{"compound": "tetragonal Na2AgCl3", "space_group": "I4/mmm, #139", "method": "r2SCAN", "formation enthalpy [eV/atom]": -1.6}